Computed values

| Formula | Symmetry | Method | Net magnetic moment [μB/atom] |
|---|---|---|---|
| SrPdIrO6 | P-31c | r²SCAN | 0.00 |